Computed values

Crystal  Symmetry  Theory  Result
Hf2SiS6  P-31m  HSE06+D3(BJ)  calculated E$_g$ 1.1 eV
Se1 Si1 Y2  No. 123  HSEsol  lowest optical phonon frequency at Γ (imaginary shown as negative) 102.7 cm⁻¹